{"formula": "4H-SiC", "case": "Be-for-Si substitution adjacent to an As-for-Si substitution, 4H polytype, charge 0, spin 1/2, on the hexagonal site of Si and the quasi-cubic site of Si, about C1 symmetry, nucleus: Be with 3 C at 1.81 to 1.84 Å, part of the defect, 2.26 Å from the atom with the most spin", "xc": "hybrid DFT (HSE06)", "net p-electron spin within the atom's projector augmented-wave sphere [electrons]": 0.022}